With rev-vdW-DF2, we obtain for Sc(cyclo[C(CH2)CHCHCHCH]) adsorbed on Al/Sc-terminated Al3Sc(111) a shortest bond from adsorbate Sc to surface Al of 2.76 Å, a shortest bond from adsorbate Sc to surface Sc of 3.71 Å, a shortest bond from adsorbate C to surface Al of 2.22 Å, a shortest bond from adsorbate C to surface Sc of 2.48 Å, a shortest bond from adsorbate H to surface Sc of 2.29 Å and a longest Sc-C bond length within the adsorbate of 2.53 Å.